Calculated properties

According to r2SCAN, Ge substituting for P (site 1 of 3) in Ga4Al3P3Sb4 [Cm] (1 in 9) has a lattice constant a of 7.158 Å, a lattice constant b of 4.136 Å, a lattice constant c of 24.05 Å, a mean distance from the doped site to its 4 nearest neighbours of 2.476 Å and a change in volume per atom of 0.254 %. According to HSE06, a (100) film of NbPt6Ni2 (about 11 Å thick (on the ordered crystal's own axes), with Ir for the outermost Pt) has a work function of 5.07 eV. According to N12, the orthorhombic LaYbO3(100) surface [Pnma] (12.0 Å thin film) (remark: 4f levels left out) has an ionization energy of 5.04 eV. At the SCAN+rVV10 level, a tantalum-for-tungsten substitution (Ta_W) (site 1 of 2) in W2Ru5Co [Amm2] (1/8 substitution) shows a density of states within about 0.4 eV of the Fermi level of 0.925 states/eV per atom. At the r2SCAN level, the neutral tungsten vacancy (V_W) in ordered W0.8Mo0.2 [I4/m] (W-rich limit, 25-atom supercell) (remark: doubtful) shows a defect formation energy of 3.56 eV. At the HSE06@PBE level, the neutral sulfur vacancy (V_S) (site 3 of 3) in Cd5HgS3Se3 [P3m1] (36-atom simulation cell) shows a calculated widest gap near the Fermi level of 1.343 eV and a calculated gap between filled and empty levels of 1.343 eV. At the PET-OMat-S (machine-learned potential) level, PtNi2PdGe2Si2 [I4mm] shows a shear modulus (Hill average) of 43.87 GPa, a Young's modulus (Hill average) of 119.5 GPa, a highest zone-centre vibration of the computed cell of 384.8 cm⁻¹, an energy of mixing from PtNi3Ge2Si2 and PtPd3Ge2Si2 in the Pmm2 structure of 21.22 meV/atom, a Poisson's ratio (Hill average) of 0.362 and a longitudinal speed of sound in a polycrystal of 4.703 km/s. According to HISS, an aluminum-for-tin substitution (Al_Sn) in YScPd4Sn2 [R-3m] (1/8 substitution) has a density of states within about 0.4 eV of the Fermi level of 0.347 states/eV per atom. At the PBEsol level, Sc2AgGa [P4/mmm] shows a lowest optical phonon at the zone centre (negative if imaginary) of 107.6 cm⁻¹. According to HSE06, Pb2CdS3 [Cmcm] has a calculated smallest direct gap of 1.488 eV. According to PBEsol, a neutral O interstitial in Ta4Nb4CN3 [P3m1] (48-atom cell) has a density of states within about 0.4 eV of the Fermi level of 0.404 states/eV per atom. At the HSE06 level, Zn substituting for Pd in PdNi2Sn [P4/mmm] (1 in 8) (remark: doubtful: the average over energy may be far from the value at the Fermi level itself, and can even change the other way) shows a density of states within about 0.4 eV of the Fermi level of 0.252 states/eV per atom. At the vdW-DF3-opt1 level, the (100) surface of YScIn2N4 [I-4m2] (11.8 Å film) shows an ionization energy of 4.18 eV. According to PBEsol+SOC, the (110) surface of UNi2In [Fm-3m] (4.5 Å film) has a work function of 3.27 eV. According to r2SCAN, neutral oxygen at an interstitial site (O_i) in YIn7 [Fm-3m] (32-atom simulation cell) has a largest shift of a host atom of 0.214 Å. At the HSE06 level, La2BiS [R-3m] shows a density of states within about 0.4 eV of the Fermi level of 0.376 states/eV per atom. At the PBEsol level, the ScTi2Ga4(101) surface [I4/mmm] (12.5 Å thin film) shows a surface energy of 1.62 J/m2. According to PBEsol, Cu3BiS4 [Pmn21] has a density of states within about 0.4 eV of the Fermi level of 0.622 states/eV per atom, a shear modulus (Hill average) of 16.21 GPa, a Young's modulus (Hill average) of 45.54 GPa, a Poisson's ratio (Hill average) of 0.404, a longitudinal speed of sound in a polycrystal of 4.251 km/s and a transverse speed of sound in a polycrystal of 1.703 km/s. At the HSE06 level, the BaMg3(0001) surface [P63/mmc] (5.4 Å thin film) (remark: doubtful) shows an electron affinity of 2.32 eV. According to HISS, the Sr2Sc2O5(010) surface [C2/m] (6.2 Å thin film) has an electron affinity of 0.95 eV. According to PBEsol, a strontium-for-potassium substitution (Sr_K) in K2AgCuTe2 [P-6m2] (1/8 substitution) has a calculated widest gap near the Fermi level of 0.401 eV and a calculated gap between filled and empty levels of 0.000 eV. At the vdW-DF-cx level, the Au8Zn2Sn(100) surface [C2/m] (14.1 Å thin film) shows a density of states within about 0.2 eV of the Fermi level of 0.277 states/eV per atom. At the PET-MAD-S 1.6 (machine-learned potential) level, a neutral Sn-on-Pt antisite (site 1 of 2) in a sheet of SnPt3S8 (36-atom cell, from the pure elements) shows a defect formation energy of -0.23 eV. According to PBEsol, a lead-for-thallium substitution (Pb_Tl) in a sheet of CaTlI3 (1/6 substitution) has an electron affinity of 3.25 eV.